Simulation summary

Compound & Method & Isotropic ¹³C hyperfine coupling constant A_iso at C1 [MHz] & Number of nuclear memory qubits per defect & Ramsey decay time [µs] \\
\hline
NV⁻ in diamond at (+0.5, +0.5, 0)% strain, 2.4% ¹³C & PBE (216 sites) and PyCCE & 117 & 0.847 & 0.587 \\